Calculated properties

1. Pb<sub>4</sub>AuCa<sub>5</sub> (space group P4/mmm): DFT-r2SCAN interband ε<sub>2</sub> at 0.5 eV 45, interband ε<sub>2</sub> at 0.75 eV 35, interband ε<sub>2</sub> at 1 eV 21, interband ε<sub>2</sub> at 1.25 eV 14, interband ε<sub>2</sub> at 1.5 eV 12, interband ε<sub>2</sub> at 2 eV 7.4